First-principles data

[r2SCAN+rVV10] antipolar Pbca ZrO2 co-doped with 3.12% La on the cation sublattice and 1.56% H on the anion sublattice, zero external stress, random alloy modelled by one Zr31LaO63H SQS: effective CN of La = 7.0, average bond distance of La to its bonded neighbors = 2.365 Å, effective CN of Zr = 6.8, average bond distance of Zr to its bonded neighbors = 2.149 Å, effective CN of O = 3.4, average bond distance of O to its bonded neighbors = 2.150 Å
[r2SCAN+rVV10] perovskite SrHfO3 with 1 La and 1 K for Sr per 8 formula units, most stable of the arrangements considered, mechanically free, symmetry Pm (remark: not checked against measurements): effective coordination number (ECN) of lanthanum = 8, maximum deviation of lanthanum from its ideal crystallographic position = 0.20 Å, average length of the bonds to potassium = 2.860 Å, length of the shortest bond to any potassium atom = 2.648 Å, effective coordination number (ECN) of potassium = 9.5, maximum deviation of potassium from its ideal crystallographic position = 0.07 Å